Simulation summary

rev-vdW-DF2 + harmonic transition-state theory gives outward diffusion of F at the Al-terminated NiAl(100) surface (1.5 F atoms/nm², from its most stable site up to 2.15 Å deep to that on the surface) (remark: not checked against measurements) a log10 of the rate coefficient in 1/s at 200 °C of 7.0, a log10 of the rate coefficient in 1/s at 300 °C of 8.1 and a log10 of the rate coefficient in 1/s at 400 °C of 8.8.